Simulation summary

Task: estimate the HSE06 on r2SCAN+rVV10 geometries result for a freestanding (011)-oriented ZrO<sub>2</sub> thin film 8 cation layers thick, cut from the ferroelectric orthorhombic Pca2_1 phase (polar axis c, at -3% biaxial strain, with 1 × (OH⁻ added on the positive face and H⁺ added on the negative face) per 36 Å² cell) (remark: not checked against measurements; it may have no barrier to the lower form; sensitive to the arrangement of H; only metastable; the k-mesh can miss a band edge).
Answer: ionisation energy (polarization's positive face) 7.51 eV, ionisation energy (polarization's negative face) 6.27 eV, electron affinity (polarization's positive face) 2.92 eV, electron affinity (polarization's negative face) 1.67 eV and theoretical band gap (counting any surface states) 4.59 eV

Task: estimate the one-shot HSE06 on r2SCAN+rVV10 orbitals and geometries result for a freestanding (011)-oriented Hf<sub>0.5</sub>Zr<sub>0.5</sub>O<sub>2</sub> thin film 8 cation layers thick, cut from the ferroelectric orthorhombic Pca2_1 phase (polar axis c, Hf and Zr in alternate planes, 1×2 cell, with 1 × (F⁻ added on the positive face and O replaced by F on the negative face) per 75 Å² cell) (remark: this method missed its lab check; the k-mesh can miss a band edge).
Answer: ionisation energy (from the bulk band edge, polarization's positive face) 8.04 eV and ionisation energy (from the bulk band edge, polarization's negative face) 8.25 eV

Task: estimate the r2SCAN+rVV10 result for a free-standing (001) film of 6 cation layers cut from tetragonal (P42/nmc) HfO2 (indexed on a 3.6 × 3.6 × 5.2 Å cell, with 1 × (O replaced by NH) on each face per 25 Å² cell) (remark: the same calculation in HSE06 missed its lab check; it may have no barrier to the lower form; sensitive to the arrangement of H; only metastable; the k-mesh can miss a band edge).
Answer: ionisation energy (from the bulk band edge, mean of both faces) 7.29 eV